amorphous HfO2 surface with 6.7 F atoms per nm², reaction [C2H6N]* + MoO2Cl2 → Cl* + [C2H6N]MoO2Cl at a full inhibitor layer of (dimethylamino)trimethylsilane (bound by SiMe3(NMe2) + F* → C2H6N* + SiC3H9F; 2.5 per nm²), cell footprint 1.19 nm² | ωB97M-V//r²SCAN+rVV10 (remark: not checked against measurements; one patch of a glass that a learned potential made; the slab has a lower form) | final-state energy with products adsorbed, relative to reactants at infinite separation -0.32 eV | net reaction energy with reactants and products at infinite separation -0.54 eV